First-principles data

formula & space group & system & method & remark & result \\
\hline
Mg$_4$Zn$_4$S$_5$Te$_3$ & P3m1 & arsenic-on-tellurium substitution (site 3 of 3), 1 in every 9 substituted & r2SCAN+D4 & - & calculated largest energy gap near the Fermi level 0.508 eV; calculated energy separation between the highest filled and lowest empty states 0.000 eV \\
ScNbC$_2$ (scandium niobium carbide) & P6$_3$/mmc & (11$\bar{2}$0) face, 8.0 Å slab & HSE03 & - & calculated band gap E$_g$ 0.00 eV \\
Mg-Y-Ni compound Mg$_2$YNi & - & (001) slab, thickness: approx. 12 Å, indexing: ordered cell & DFT-PBEsol & - & lattice constant a 3.988 Å; b 9.852 Å; average nearest-neighbor distance 2.701 Å; vertical height h between the lowest and highest atoms 11.30 Å \\
Ta7NbN4 & P3m1 & O substituting for N (site 4 of 4), 1 in 16 & DFT (LDA) & doubtful: it includes the strain energy of another functional's geometry & substitution energy 0.04 eV \\
Nb$_2$WAlC$_2$ (niobium tungsten aluminum carbide) & P6$_3$mc & neutral tungsten on the aluminum site, 48-atom supercell & DFT-r2SCAN & - & average outward displacement of the defect's nearest neighbors -0.003 Å; largest displacement of a host atom 0.040 Å \\
Pt2CuGa & P4/mmm & - & DFT-PBEsol & - & mean density of states in a window of roughly ±0.4 eV centred on E$_F$ 0.230 states/eV per atom \\
Hf6Ta2C5N3 & Pm & neutral Hf vacancy (site 6 of 6), 32-atom cell, from the pure elements & DFT-PBEsol & - & E$_{form}$ 6.64 eV \\
Mg8SiSn3 & Pm-3m & - & DFT-HSE06 & - & E$_{form}$ -0.22 eV/atom \\